| compound | symmetry | method | remark | enthalpy of formation [eV/atom] |
|---|---|---|---|---|
| RuLaSr$_2$O$_6$ | No. 148 | DFT-PBEsol | not the ground state | -2.43 |
| AlInN$_2$ | No. 166 | DFT (LDA) | doubtful: it includes the strain energy of another functional's geometry | -0.68 |